First-principles data

r²SCAN+rVV10 run on Cd₃₁CmAsTe₂₄S₇ [Cm, No. 8] (remark: the magnetic order is undecided) finished: largest site-resolved magnetic moment = 6.71 μB, J_s = 0.04 T, min(E_non-FM) − E_FM = 0.0 meV per magnetic atom
DFT-r2SCAN run on cerium niobate [C2/c, No. 15] (remark: the magnetic order is undecided) finished: largest site-resolved magnetic moment = 0.94 μB, J_s = 0.14 T, min(E_non-FM) − E_FM = 0.0 meV per magnetic atom
r²SCAN+U run on Ni₁₆Si₇PoO₃₂ [Cm, No. 8] (remark: the magnetic order is undecided) finished: largest site-resolved magnetic moment = 1.71 μB, J_s = 0.00 T, min(E_non-FM) − E_FM = -5 meV per magnetic atom
r²SCAN+rVV10 run on Cr₄Sr₂KP₄ [I4mm, No. 107] finished: largest site-resolved magnetic moment = 2.84 μB, J_s = 0.00 T, magnitude of the spin polarization at the Fermi level = 0.00 %, min(E_non-FM) − E_FM = -136 meV per magnetic atom
DFT-r2SCAN run on Ti₆Sc₂Co₂Sr₁₅O₃₅ [P1̄, No. 2] finished: largest site-resolved magnetic moment = 1.39 μB, J_s = 0.00 T, min(E_non-FM) − E_FM = -2.8 meV per magnetic atom
DFT-r2SCAN run on W₇Li₅Si₄N₁₈ [P3m1, No. 156] (remark: the magnetic order is undecided) finished: largest site-resolved magnetic moment = 0.16 μB, J_s = 0.05 T, magnitude of the spin polarization at the Fermi level = 27 %, min(E_non-FM) − E_FM = 0.0 meV per magnetic atom
DFT-r2SCAN run on Pt₈Ru [I4/mmm, No. 139] finished: largest site-resolved magnetic moment = 2.15 μB, J_s = 0.47 T, magnitude of the spin polarization at the Fermi level = 1 %, min(E_non-FM) − E_FM = 70 meV per magnetic atom
DFT-r2SCAN run on Ti₄GeBi₂ [I4/mcm, No. 140] (remark: the magnetic order is undecided) finished: largest site-resolved magnetic moment = 0.72 μB, J_s = 0.09 T, magnitude of the spin polarization at the Fermi level = 6 %, min(E_non-FM) − E_FM = -4 meV per magnetic atom
DFT-r2SCAN run on ScMn2N [P4/nmm] finished: largest site-resolved magnetic moment = 3.53 μB, J_s = 0.01 T, magnitude of the spin polarization at the Fermi level = 8 %, min(E_non-FM) − E_FM = -217 meV per magnetic atom
DFT-r2SCAN run on MoNbO₄ [P2₁, No. 4] finished: largest site-resolved magnetic moment = 0.41 μB, J_s = 0.00 T, min(E_non-FM) − E_FM = -3 meV per magnetic atom
DFT-HSE06 run on FeMg₅GeO₈ [Immm, No. 71] finished: largest site-resolved magnetic moment = 3.45 μB, J_s = 0.00 T, min(E_non-FM) − E_FM = -6.7 meV per magnetic atom
DFT-r2SCAN run on Mn6Ti2N7 [P4/mmm] finished: largest site-resolved magnetic moment = 3.32 μB, J_s = 0.56 T, magnitude of the spin polarization at the Fermi level = 9 %, min(E_non-FM) − E_FM = -111 meV per magnetic atom
DFT-r2SCAN run on V₈Sc₁₂C₁₉ [R3m, No. 160] (remark: the magnetic order is undecided) finished: largest site-resolved magnetic moment = 0.41 μB, J_s = 0.02 T, magnitude of the spin polarization at the Fermi level = 3 %, min(E_non-FM) − E_FM = -3 meV per magnetic atom
DFT-r2SCAN run on HfCr₂InK₂S₈ [C2/m, No. 12] (remark: the magnetic order is undecided) finished: largest site-resolved magnetic moment = 2.69 μB, J_s = 0.17 T, magnitude of the spin polarization at the Fermi level = 91 %, min(E_non-FM) − E_FM = 0.0 meV per magnetic atom
DFT-r2SCAN run on Al₁₉Cu₆S₃₂ [P4̄2m, No. 111] (remark: the magnetic order is undecided) finished: largest site-resolved magnetic moment = 0.11 μB, J_s = 0.01 T, magnitude of the spin polarization at the Fermi level = 79 %
DFT-r2SCAN run on Ga₃Fe₂₀B₆ [Fm3̄m, No. 225] finished: largest site-resolved magnetic moment = 2.66 μB, J_s = 1.86 T, magnitude of the spin polarization at the Fermi level = 23 %, min(E_non-FM) − E_FM = 154 meV per magnetic atom
r²SCAN+U+rVV10 run on copper metasilicate [P1̄, No. 2] (remark: the magnetic order is undecided) finished: largest site-resolved magnetic moment = 0.76 μB, J_s = 0.00 T, min(E_non-FM) − E_FM = -1 meV per magnetic atom
r²SCAN+rVV10 run on Be₄Hg₁₅GdAsSe₁₉ [P1, No. 1] (remark: the magnetic order is undecided) finished: largest site-resolved magnetic moment = 6.99 μB, J_s = 0.08 T, min(E_non-FM) − E_FM = -3 meV per magnetic atom
r²SCAN+U run on Mo₃V₂O₁₂ [Pbcn, No. 60] finished: largest site-resolved magnetic moment = 1.46 μB, J_s = 0.00 T, min(E_non-FM) − E_FM = -4 meV per magnetic atom
r²SCAN+rVV10 run on NaCr₄Tc(CO)₂₀(C₂HNF₂)₃(CN)F₂ [P1, No. 1] finished: largest site-resolved magnetic moment = 0.70 μB, J_s = 0.00 T, min(E_non-FM) − E_FM = -1 meV per magnetic atom
DFT-r2SCAN run on Fe₁₁YSi [Imm2, No. 44] finished: largest site-resolved magnetic moment = 2.94 μB, J_s = 1.88 T, magnitude of the spin polarization at the Fermi level = 45 %, min(E_non-FM) − E_FM = 80 meV per magnetic atom
DFT-HSE06 run on WCuGdKO₆ [P2₁/m, No. 11] finished: largest site-resolved magnetic moment = 6.85 μB, J_s = 0.00 T, min(E_non-FM) − E_FM = -3 meV per magnetic atom
DFT-r2SCAN run on Sr4Sn2RuO10 [P21/c] (remark: the magnetic order is undecided) finished: largest site-resolved magnetic moment = 1.14 μB, J_s = 0.10 T, magnitude of the spin polarization at the Fermi level = 100 %, min(E_non-FM) − E_FM = 0.0 meV per magnetic atom
DFT-r2SCAN run on Nb₂Li₃Na₃F₁₂ [Ia3̄d, No. 230] (remark: the magnetic order is undecided) finished: largest site-resolved magnetic moment = 1.03 μB, J_s = 0.00 T, min(E_non-FM) − E_FM = 0.0 meV per magnetic atom
r²SCAN+U run on Ni(HCO₂)₂·2H₂O [P2₁/c, No. 14] finished: largest site-resolved magnetic moment = 1.74 μB, J_s = 0.00 T, min(E_non-FM) − E_FM = -3 meV per magnetic atom
r²SCAN+U run on Chinese blue (BaCuSi₄O₁₀) (remark: the magnetic order is undecided) finished: largest site-resolved magnetic moment = 0.74 μB, J_s = 0.05 T, min(E_non-FM) − E_FM = 0.0 meV per magnetic atom
r²SCAN+rVV10 run on Ir₁₂Th₄Cs₅Si₈B₄ [Cmmm, No. 65] (remark: the magnetic order is undecided) finished: largest site-resolved magnetic moment = 0.11 μB, J_s = 0.01 T, magnitude of the spin polarization at the Fermi level = 5 %
DFT-r2SCAN run on Ti₄Ag₃NaO₁₂ [Im3̄, No. 204] finished: largest site-resolved magnetic moment = 0.25 μB, J_s = 0.00 T, magnitude of the spin polarization at the Fermi level = 0.00 %, min(E_non-FM) − E_FM = -6 meV per magnetic atom
r²SCAN+rVV10 run on Mn₂Bi₃SbSeS₇ [Cm, No. 8] finished: largest site-resolved magnetic moment = 4.32 μB, J_s = 0.00 T, min(E_non-FM) − E_FM = -16 meV per magnetic atom
DFT-r2SCAN run on Pt₃Ni₅ [P3m1, No. 156] (remark: the magnetic order is undecided) finished: largest site-resolved magnetic moment = 0.98 μB, J_s = 0.57 T, magnitude of the spin polarization at the Fermi level = 59 %, min(E_non-FM) − E_FM = -1 meV per magnetic atom
r²SCAN+U run on Ba2ScMoO6 [I4/mmm] finished: largest site-resolved magnetic moment = 0.51 μB, J_s = 0.00 T, min(E_non-FM) − E_FM = -19 meV per magnetic atom
DFT-r2SCAN run on OsBaF₆ [R3̄, No. 148] (remark: the magnetic order is undecided) finished: largest site-resolved magnetic moment = 1.03 μB, J_s = 0.20 T, min(E_non-FM) − E_FM = 1 meV per magnetic atom